Calculated properties

The (010) surface of ZnSnPSb [Cc] (4.2 Å film) was studied in HISS, where its calculated electronic band gap equals 1.41 eV.

WIr2Al8 [Immm, No. 71] was studied in hybrid DFT (HSE06), where its calculated electronic band gap equals 0.00 eV.

The (100) surface of CaPdCd [Pnma] (10.8 Å film) was studied in HSEsol, where its calculated electronic band gap equals 0.00 eV.

The (11-20) surface of SrCa2N2 [P-3m1] (7.9 Å film) was studied in hybrid DFT (HSE06), where its calculated electronic band gap equals 1.25 eV.